Task: estimate the DFT (r2SCAN) result for Zr2InCBi [R3m].
Answer: average volume per atom 20.8 Å³ per atom

Task: estimate the the study of a defect in HSE06 (with r2SCAN+rVV10's lattice and size correction) result for the point defect B_C in C8H [P-3m1].
Answer: HSE06 donor ionization energy 4.72 eV, HSE06 defect acceptor level above the VBM 0.59 eV and HSE06 energy separation between the deepest defect level and the nearest band edge 0.59 eV

Task: estimate the DFT (r2SCAN) result for Zr2MoC3(20-21) surface [P6_3/mmc] (remark: perhaps lowered by a distortion).
Answer: surface energy per unit area 2.76 J/m²

Q: What does DFT (r2SCAN) give for Ca6Zr7Tc(BO3)14 [P1] (remark: the magnetic order is undecided)?
A: The net magnetization is 0.01 μB/atom.

Task: estimate the DFT (r2SCAN) result for KHg4Ga5S12 [P1].
Answer: density 5.01 g/cm³, energy relative to competing phases 13 meV/atom and atomization energy per atom 3.07 eV/atom

Task: estimate the DFT (r2SCAN) result for Th5N4H8 [P-1].
Answer: density 8.91 g/cm³, energy relative to competing phases 7 meV/atom and atomization energy per atom 5.16 eV/atom

Task: estimate the r2SCAN+U result for Rb2NaFeF6 [Fm-3m].
Answer: density 4.01 g/cm³ and energy relative to competing phases -48 meV/atom

Task: estimate the DFT (r2SCAN) result for Pd3Sn2Ge [Pnma].
Answer: net magnetization 0.00 μB/atom

Q: What does DD-r2SCANH with spin-orbit coupling give for BaAgScSe3 [Cmcm]?
A: The calculated VBM–CBM gap is 1.88 eV.

Q: What does DFT (PBEsol) give for MgTi3V2Si2O16 [C2/m]?
A: The enthalpy of formation is -2.75 eV/atom.

Q: What does DFT (r2SCAN) give for WPt3 [R-3m]?
A: The average volume per atom is 15.4 Å³ per atom.

Task: estimate the DFT (r2SCAN) result for YPt5Si(111) surface [P4/mmm].
Answer: surface energy per unit area 1.87 J/m²

Q: What does DFT (r2SCAN) give for Sr4SnSe2S3(0001) surface [R-3m]?
A: The ionization potential (IP) is 5.54 eV.

Task: estimate the r2SCAN+rVV10 result for CdAl2GeAs4 [I-4].
Answer: incompressibility 71 GPa

Task: estimate the DFT (r2SCAN) result for Mn2Fe3NiSi2 [P4_2/nnm] (remark: the magnetic order is undecided).
Answer: largest site-resolved magnetic moment 2.88 μB, μ_0M_s 0.90 T, unsigned degree of spin polarisation at E_F 68 % and FM stabilisation energy against the most favourable competing order -7 meV per magnetic atom

Task: estimate the DFT (r2SCAN) result for Ta2IrAl3 [P4/mmm].
Answer: rms electron velocity at the Fermi level 6.19 10⁵ m/s, unscreened plasma frequency along a 4.17 eV, ω_p,b 4.17 eV and Drude plasma frequency for E ∥ c 4.82 eV

Task: estimate the r2SCAN+rVV10 result for the (111) surface of LiScNiGe [F-43m] (no spin) (remark: may be polar).
Answer: surface energy per unit area 1.59 J/m²

Q: What does hybrid DFT (HSE06) give for Cd3AsCl3 [Pnma]?
A: The calculated minimum direct band gap is 2.55 eV and the calculated E_g (with SOC) is 2.46 eV.

Q: What does DFT (r2SCAN) give for Ba2SrMgTa2O9(10-10) surface [P6_3/mmc]?
A: The surface energy per unit area is 1.16 J/m².

Task: estimate the DFT (r2SCAN) result for Y3Ge5(011) surface [Fdd2].
Answer: surface energy per unit area 0.92 J/m²

Q: What does r2SCAN+rVV10 give for TiSb2O6(OH)2 [C2/m]?
A: The enthalpy of formation is -1.78 eV/atom.

Q: What does DFT (r2SCAN) give for SmNiSn(101) surface [Pnma] (non-spin-polarized)?
A: The surface energy per unit area is 1.01 J/m².

Task: estimate the hybrid DFT (HSE06) result for KBaGd2ONI4 [C2/m].
Answer: calculated minimum direct band gap 2.20 eV and calculated E_g (with SOC) 1.90 eV

Q: What does the study of adsorption in HSE06+D4 (starting from r2SCAN's structures) give for Zr3In(001) surface [I4/mmm]?
A: The adsorption energy ΔE_H calculated with HSE06+D4 is -1.31 eV.

Task: estimate the a fit to the RPA's screening (on r2SCAN's bands) result for RbAgZrSeS2 [Cmcm].
Answer: screening wave vector 1.23 Å⁻¹

Task: estimate the r2SCAN+rVV10 result for PtTe2 [P-3m1].
Answer: E_exf 26.5 meV/Å²

Task: estimate the DFT (r2SCAN) result for Hf8C3N4(001) surface [C2/m] (remark: on the Hf4CN3 side of (001), O next to Hf, H to C and Hf).
Answer: ΔE‡_diss(H2O*, r²SCAN) 0.15 eV and energy of the H2O dissociation transition state with the r2SCAN functional -0.64 eV

Q: What does the study of doping limits (r2SCAN+rVV10, against HSE06's band edges) give for SrCaTeSe [Pmmn]?
A: The upper limit of the Fermi level under n-type doping, measured down from the CBM is -1.25 eV, the E_pin(p-type) − E_VBM is -0.57 eV and the larger of the n-type and p-type doping limits is -0.57 eV.

Task: estimate the r2SCAN+rVV10 result for CaCdIn4Se4S4 [F-43m].
Answer: enthalpy of formation -0.89 eV/atom

Q: What does r2SCAN+rVV10 give for K3H(CO3) [R-3c]?
A: The incompressibility is 24 GPa.

Q: What does DFT (r2SCAN) give for Re5Tc2CN2 [P-6m2]?
A: The enthalpy of formation is -0.14 eV/atom.

Task: estimate the r2SCAN+U result for VTcO3(01-12) surface [R32] (on: cation) (remark: with the H2O split).
Answer: adsorption energy for H2O bound to a cationic metal or metalloid centre -1.55 eV